α-cristobalite SiO₂(101) surface with 4.9 single silanol groups per nm², intact adsorbed AlF3, at a coverage of 0.61/nm² by r2SCAN on r2SCAN+rVV10 geometries => E_vac(with adsorbate) − E_vac(without adsorbate) 0.50 eV